First-principles data

Crystal; System; Theory; Remark; Result
amorphous oxide of Ga and Zn in the atomic ratio 1:5; non-defective cell, melt-quench realization 4; HSE06 ΔSCF on r2SCAN geometries; "such values missed their lab check; a learned potential made the glass"; "Δ(ΔBE) vs. crystalline β-Ga2O3 (mean O 1s BE minus mean Ga 2p BE) -0.21 eV; shift of the mean ΔBE (O 1s − Zn 2p) from its value in crystalline ZnO -0.28 eV"
amorphous mixed oxide of indium, gallium and zinc in the atomic proportions 3:1:1; defects: none; HSE06 ΔSCF on r2SCAN geometries; "such values missed their lab check; a learned potential made the glass"; "change in mean BE(O 1s) − BE(Ga 2p), quenched minus crystalline β-Ga2O3, mean of 8 quenched samples -0.40 eV; change in the average O 1s minus Ga 2p core-level binding-energy separation with respect to crystalline β-Ga2O3, lowest value among 8 quenched samples -0.46 eV; change in mean BE difference (O 1s minus Ga 2p) relative to crystalline β-Ga2O3, upper extreme of 8 quenched samples -0.32 eV; 1σ variation of the shift in mean ΔBE(O 1s − Ga 2p) across 8 quenched models 0.04 eV; average over 8 quenched samples of the change in the mean O 1s less In 3d binding-energy difference relative to crystalline In2O3 -0.02 eV; change in the average core-level binding-energy difference O 1s minus In 3d from crystalline In2O3, minimum among 8 quenched samples -0.11 eV"